## ferroelectric orthorhombic hafnium(IV) oxide, Ti substitutional on Hf
HSE06 results
remark: the host may rearrange around Ti_Hf(+2)
magnetic moment (q = +2): 2 Bohr magnetons

## alpha-quartz silicon(IV) oxide, Zr substitutional on Si next to an interstitial Na atom
HSE06 results
remark: the host may rearrange around Zr_Si–Na_i(-1)
magnetic moment (q = -1): 0 Bohr magnetons

## 4H-SiC (space group P63mc), N on C's site next to interstitial H
HSE06 results
magnetic moment (q = +2): 0 Bohr magnetons
magnetic moment (q = 0): 0 Bohr magnetons

## monoclinic ZrO2 (space group P21/c), Ga on Zr's site next to Ti on Zr's site
HSE06 results
remark: the host may rearrange around Ga_Zr–Ti_Zr(+2); another spin is within 0.1 eV
magnetic moment (q = +2): 3 Bohr magnetons

## α-Al2O3 (space group R-3c), Cl on O's site next to interstitial O
HSE06 results
magnetic moment (q = +2): 1 Bohr magnetons
magnetic moment (q = +1): 0 Bohr magnetons
magnetic moment (q = -1): 0 Bohr magnetons

## gallium mononitride, C substitutional on N next to a Li substitutional on Ga
HSE06 results
remark: C_N–Li_Ga can rearrange into a lower defect
magnetic moment (q = +1): 0 Bohr magnetons
magnetic moment (q = -2): 1 Bohr magnetons